carbon dioxide (P4₂/mnm), pressure: 1.5 GPa by LDA (remark: doubtful) -> m_h* (harmonic average over directions) 2.453 m_0
vanadium titanium hafnium nitride (V₂Ti₃Hf₂N₇) (R3m) by r²SCAN -> N(E) within ~0.4 eV of E_F 0.498 states/eV per atom
lithium zinc arsenide (P6₃mc) by PET-OMat-S (machine-learned potential) -> K_0 53 GPa
Fe-Al compound Fe₅Al₃ (Cmmm), -0.75% strain applied along the [001] axis by WC -> total magnetic moment per atom 0.4 μB/atom
Sn₃Ge₃S₂Te₄ (Pm) by MS-PBEl (remark: doubtful: it includes the strain energy of another functional's geometry) -> enthalpy of formation -0.1 eV atom⁻¹
AgSbS (Pnma) by r²SCAN -> enthalpy of formation -0.1 eV atom⁻¹
niobium cobalt nickel silicide (Nb₂CoNiSi₂) (R-3m) by PET-OMat-S (machine-learned potential) -> G_H 49.63 GPa, Hill Young's modulus E_H 134.8 GPa, elastic stiffness c11 219.3 GPa, elastic stiffness c12 120.9 GPa, elastic stiffness c13 134.5 GPa, elastic stiffness c33 210.9 GPa
CsCl-type ruthenium monosilicide (Pm-3m) by r²SCAN -> density ρ 8.645 g/cm3, mean nearest-neighbor separation 2.526 Å, unit-cell parameter a 2.917 Å, shortest Ru–X distance (X any atom) 2.526 Å [experiment: density 8.5 g/cm³ (β, B2), a = 2.9 Å (α, CsCl type)]
UAsSe (P4/nmm) by GGA-PBEsol -> unit-cell parameter a 3.919 Å, unit-cell edge length c 8.164 Å, density ρ 10.38 g/cm3, mean nearest-neighbor separation 2.830 Å [experiment: a = 3.962, c = 8.422 Å (ZrSiS type), density 9.831 g/cm³ (PbFCl type, X-ray diffraction)]
Sc₄BP₂ (I4/mmm) by PET-OMAD-S (machine-learned potential) -> volume 18 A^3/atom
thiophosphoryl fluoride (Pmn2₁), pressure: 6 GPa by HSE06+D3 -> calculated E_gap 6.2 eV
magnesium cadmium zinc oxide (Mg₂CdZnO₄) (Pm) by GGA-PBEsol -> volume 13 A^3/atom